DFT results

When Ba2 Bi1 La1 O6 (C2/m) is measured, the optical gap is 1.77 eV (monoclinic double perovskite, powder, diffuse reflectance). Within HSE, Ba2 Bi1 La1 O6 in C2/m is found to have a theoretical VBM–CBM gap of 3.50 eV.
Within r²SCAN, Gd2 Lu1 Ni9 in R-3m is found to have an atomic volume of 14.0 Å³ per atom.
Within DD-r2SCANH with spin-orbit coupling, Ag3 P4 S12 Tl5 in C2/c is found to have an offset of the lowest direct gap above the band gap computed with DD-r²SCANH of 0.05 eV.
Within r²SCAN, Co1 Ga1 Mn1 in P3m1 (remark: the magnetic order is undecided) is found to have a maximum local magnetic moment of 3.29 Bohr magnetons, a spontaneous magnetization of 0.33 T, a Fermi-level spin polarization magnitude of 62 % and an energy gain of the FM state over the most stable alternative spin configuration of -17 meV per magnetic atom.